Simulation summary

beta-SiC, defect pair of a C-on-Si antisite defect and the H interstitial (C_{Si}–H_{i}), 3C polytype, charge +1, C3v symmetry, local vibrational mode: the highest of 4, mainly a stretch of C-H
functional: DFT (r2SCAN)
remark: the neighbours' giving way would lower it by roughly 2%
single-mode anharmonic fundamental ν01: 2803 cm^-1
anharmonic v = 0 → 2 transition wavenumber: 5453 cm^-1
anharmonic fundamental wavenumber with deuterium substituted for hydrogen: 2083 cm^-1
ν(H)/ν(D) (anharmonic): 1.346
(ν_anh − ν_harm)/ν_harm: -5.6 %

CuAu-I ordered InGaAs2, defect pair of a C-on-As substitution and the H interstitial (C_{As}–H_{i}), In and Ga in alternate (001) planes (the real alloy is mostly random), charge 0, Cs symmetry, local vibrational mode: the highest of 6, mainly a stretch of C-H
functional: DFT (r2SCAN)
remark: the structure may be metastable in r2SCAN
single-mode anharmonic fundamental ν01: 2691 cm^-1
anharmonic v = 0 → 2 transition wavenumber: 5215 cm^-1
anharmonic fundamental wavenumber with deuterium substituted for hydrogen: 2007 cm^-1
ν(H)/ν(D) (anharmonic): 1.341
(ν_anh − ν_harm)/ν_harm: -5.8 %

alpha-SnO, defect pair of a Na-on-Sn substitution and the H interstitial (Na_{Sn}–H_{i}), charge 0, C1 symmetry, local vibrational mode: the highest of 3, mainly a stretch of O-H
functional: DFT (r2SCAN)
remark: the neighbours' giving way would lower it by roughly 1%
single-mode anharmonic fundamental ν01: 3116 cm^-1
anharmonic v = 0 → 2 transition wavenumber: 5944 cm^-1
anharmonic fundamental wavenumber with deuterium substituted for hydrogen: 2322 cm^-1
ν(H)/ν(D) (anharmonic): 1.342
(ν_anh − ν_harm)/ν_harm: -7.7 %